crystal; system; method; remark; lowest segregation energy relative to the same kind of site in bulk RuAl (negative if bound) [eV]
CsCl-type RuAl Σ3 (112)[1-10] symmetric tilt boundary with Si replacing Ru; segregant areal density 1.15 nm^-2; DFT (PBEsol); not checked against measurements; -0.78